| compound | symmetry | functional | remark | highest zone-center phonon frequency [cm⁻¹] |
|---|---|---|---|---|
| Pb2NiPdLa2 | No. 187 | PBEsol | without LO-TO splitting | 162 |